Simulation summary

With DFT-HSE06, we obtain for Ge_N in wurtzite GaN (charge +1, spin 1, about C3v symmetry, nucleus: Ga with 4 N at 1.96 Å, 3.31 Å from the atom with the most spin) (remark: the isotropic part lacks core polarization) a principal ⁶⁹Ga hyperfine value (smallest in size) of -11.0 MHz, a principal ⁶⁹Ga hyperfine value (middle in size) of -11.0 MHz and a principal ⁶⁹Ga hyperfine value (largest in size) of -11.5 MHz.